Calculated properties

Compound  Symmetry  Case  Theory  r2SCAN molecular adsorption energy of H2O [eV]
HfZr5Si4  P4/m  (2 1 1) face  r2SCAN meta-GGA  -1.30
Fe5Ir4  I4/mmm  (301) surface  r2SCAN meta-GGA  -0.59
WCoB  Pnma  (210) surface  r2SCAN meta-GGA  -1.06
Hf2Zr2N3  C2/m  (3 1 -1) face  r2SCAN meta-GGA  -0.75
Pd3Se2  R32  (10-11) face  r2SCAN meta-GGA  -0.39
Ti8C3N2  C2/m  (2 2 1) face  r2SCAN meta-GGA  -0.83
FeSn2  I4/mcm  (110) surface  r2SCAN meta-GGA  -0.22
La3Ru8B6  Fmmm  (1 1 1) face  r2SCAN meta-GGA  -0.89
RuGe2  C2/m  (1 0 -1) face  r2SCAN meta-GGA  -0.36
LuNiRu  Imma  (011) surface  r2SCAN meta-GGA  -1.13
Cr3C  Pnma  (0 0 1) face  r2SCAN meta-GGA  -1.09
HfZr3  P63/mmc  (0001) face  r2SCAN meta-GGA  -0.80